reaction of Ir(acac)2* with O* to form Ir(CH<sub>3</sub>C(O)CC(CH<sub>3</sub>)O)(acac)* and OH* on the Ir(111) surface, acac: acetylacetonate
functional: harmonic transition-state theory on RPBE//rev-vdW-DF2
remark: the barrier may be too low, as DFT didn't follow the whole path
log10 of the forward rate constant in s⁻¹ (200 °C, per site at unit coverages): -6.3
log10 of the forward rate constant in s⁻¹ (300 °C, per site at unit coverages): -3.1
log10 of the forward rate constant in s⁻¹ (400 °C, per site at unit coverages): -0.9
log10 of the backward rate constant in s⁻¹ (300 °C, per site at unit coverages): -6.3

acetylacetonate release MoO(acac)* → MoO* + acac* on molybdenum (110), acac: acetylacetonate
functional: harmonic transition-state theory on r2SCAN+rVV10//rev-vdW-DF2
remark: the same calculation in rev-vdW-DF2 missed its lab check on barriers; the barrier may be far too high, as the path may not begin at the reactant's lowest pose
log10 of the forward rate constant in s⁻¹ (200 °C): 1.8
log10 of the forward rate constant in s⁻¹ (300 °C): 3.7
log10 of the forward rate constant in s⁻¹ (400 °C): 5.1
log10 of the backward rate constant in s⁻¹ (300 °C, per site at unit coverages): 8.4

Si<sub>2</sub>Cl<sub>6</sub>(ads) → SiCl<sub>2</sub>SiCl<sub>3</sub>(ads) + Cl(ads) on Si-terminated C54-phase TiSi<sub>2</sub>(111)
functional: harmonic transition-state theory on r2SCAN+rVV10//rev-vdW-DF2
remark: the same calculation in rev-vdW-DF2 missed its lab check on barriers
log10 of the forward rate constant in s⁻¹ (200 °C): 6.6
log10 of the forward rate constant in s⁻¹ (300 °C): 7.6
log10 of the forward rate constant in s⁻¹ (400 °C): 8.3
log10 of the backward rate constant in s⁻¹ (300 °C, per site at unit coverages): 0.2
log10 of the reaction probability per collision from the gas (300 °C): -5.5

cyclo[CH(O)CHCHCHCHCH]* → cyclo[CCHCH(O)CHCHCH]* + H* on Rh(211)
functional: harmonic transition-state theory on rev-vdW-DF2
remark: this method missed its lab check on barriers
log10 of the forward rate constant in s⁻¹ (200 °C): 5.4
log10 of the forward rate constant in s⁻¹ (300 °C): 6.8
log10 of the forward rate constant in s⁻¹ (400 °C): 7.7
log10 of the backward rate constant in s⁻¹ (300 °C, per site at unit coverages): 7.8

bond scission of adsorbed CCHC(C)O that gives CCHCC* and O* on ruthenium (10-11)
functional: harmonic transition-state theory on rev-vdW-DF2
remark: this method missed its lab check on barriers
log10 of the forward rate constant in s⁻¹ (200 °C): 1.1
log10 of the forward rate constant in s⁻¹ (300 °C): 3.1
log10 of the forward rate constant in s⁻¹ (400 °C): 4.6
log10 of the backward rate constant in s⁻¹ (300 °C, per site at unit coverages): -1.3

MoCl<sub>2</sub>* → MoCl* + Cl* on the Mo/Si-terminated (110) surface of tetragonal MoSi<sub>2</sub>
functional: harmonic transition-state theory on RPBE//rev-vdW-DF2
log10 of the forward rate constant in s⁻¹ (200 °C): 5.8
log10 of the forward rate constant in s⁻¹ (300 °C): 7.0
log10 of the forward rate constant in s⁻¹ (400 °C): 7.9
log10 of the backward rate constant in s⁻¹ (300 °C, per site at unit coverages): 9.6